DFT results

At the PBEsol (partly with r²SCAN force constants) + T-matrix and Boltzmann transport level, a substitutional As impurity in diamond (carbon) (defects of charge +1, ignoring scattering from mobile carriers) (remark: the same calculation in r2SCAN missed its lab check on dopants that give free carriers; from a small supercell, whose images affect the defect strongly) shows a defect density threshold for 10% suppression of κ_ph at T = 300 K of 1.4e+18 per cm³ and a defect density threshold for 50% suppression of κ_ph at T = 300 K of 2.3e+19 per cm³.
At the ωB97M-V/SMD//B3LYP-D4 level, the second transition state of H3PO4-aided water attack on the SiO2 model cluster Si(OSiH3)2Cl-OSiH3 in aqueous solution (Si–O cleavage pathway) (3 further explicit waters, etchant at 1 mol/L, associative path; at this point: H transfer) shows a Si(central)–O(leaving) Wiberg index of 0.61, an intrinsic atomic orbital (IAO) charge on the Si center of 1.73 e and a partial charge on the leaving oxygen from intrinsic atomic orbital analysis of -1.02 e.